Calculated properties

the Sr2PdO3 (101) surface (Pmm2, orthorhombic) was studied in r2SCAN+rVV10, where its surface energy equals 1.18 J/m². the Pt3Rh6Se16 (0001) surface (P3m1, trigonal) (another cut) was studied in r2SCAN+rVV10, where its surface energy equals 0.35 J/m². Within r2SCAN, the Co5Si (111) surface (P4/mmm, tetragonal) is found to have a surface energy of 2.36 J/m². The (100) surface of Hg2Cd2TeSe3 (C2) was studied in r2SCAN+rVV10, where its surface energy equals 0.37 J/m². the RuOsTe4 (010) surface (P21212, orthorhombic) was studied in r2SCAN+rVV10, where its surface energy equals 1.33 J/m². Within r2SCAN, the (110) surface of TaNb (Cmmm) is found to have a surface energy of 2.72 J/m². Within r2SCAN, the Ta3Ni7Sb2 (001) surface (P-4m2, tetragonal) (no spin) is found to have a surface energy of 0.16 J/m². The (116) surface of LiAl2AsS2 (I-4m2) was studied in r2SCAN+rVV10, where its surface energy equals 0.78 J/m². the Zr3Ta2Ga3C (11-22) surface (P63/mcm, hexagonal) was studied in r2SCAN, where its surface energy equals 2.25 J/m². Within r2SCAN+rVV10, the Na2Ca3Co8Ge8 (001) surface (I4/mmm, tetragonal) (no spin) is found to have a surface energy of 0.36 J/m². Within r2SCAN, the Sc2Co3Al9 (10-1) surface (C2/c, monoclinic) (no spin) is found to have a surface energy of 1.94 J/m². Within r2SCAN, the Ba8Sn3Sb4O24 (110) surface (Cmmm, orthorhombic) is found to have a surface energy of 1.15 J/m². Within r2SCAN+rVV10, the (100) surface of TaOBr3 (P42/mnm) is found to have a surface energy of 0.24 J/m². Within r2SCAN, the NiPt (100) surface (Fd-3m, cubic) is found to have a surface energy of 2.13 J/m². the ScNi4Ge2 (201) surface (P42/mnm, tetragonal) (no spin) was studied in r2SCAN, where its surface energy equals 1.77 J/m². the Nb2S3 (11-24) surface (P6322, hexagonal) was studied in r2SCAN, where its surface energy equals 1.36 J/m².